DFT results

amorphous InGaZnO4 (cooled at 3 K/ps), O atom (bonded to 1 In, 2 Ga and 1 Zn; 2.77 Å from the defect) at an O vacancy holding two H (charge 0; as two H on metals; the missing O was bonded to 3 Ga; nearest metals Ga at 1.6 Å, Ga at 2.1 Å, Ga at 2.8 Å, Ga at 2.9 Å and Zn at 3.3 Å) by r²SCAN (remark: such values missed their lab check; a learned potential made the glass; includes a lasting rearrangement of the glass; the sign means little, as η is near 1) -> ¹⁷O quadrupolar coupling constant C_Q -2.70 MHz, ηQ 0.97
a-In–Ga–Zn–O with cation ratio In:Ga:Zn = 5:1:6, O atom (bonded to 1 In and 3 Zn at 1.92 to 2.12 Å), no defects, quench #3 by r²SCAN (remark: such values missed their lab check; a learned potential made the glass) -> ¹⁷O quadrupolar coupling constant C_Q -2.50 MHz, ηQ 0.85